DFT results

InP(110) surface carrying 4.1 adsorbed chlorine atoms per nm², with no adsorbates beforehand, lateral cell area of 1.47 nm²
functional: r²SCAN+rVV10
remark: a rebuilt layer, which a real surface needn't reach; from a provisional projection
baseline mean ICOHP per surviving In–P back bond, prior to modification, surface In that goes on to bond 1 added Cl: -4.67 eV
mean ICOHP of the intact In–P back bonds after modification, for surface In bonded to 1 added Cl: -4.33 eV